DFT results

At the HSE06 level, BeGeSb2 [I-42d] (remark: doubtful: it includes the strain energy of another functional's geometry) shows an E_form of -0.02 eV atom⁻¹.
At the LDA level, VNi2Te3 [P21/m] (remark: doubtful: it includes the strain energy of another functional's geometry) shows an E_form of -0.32 eV atom⁻¹.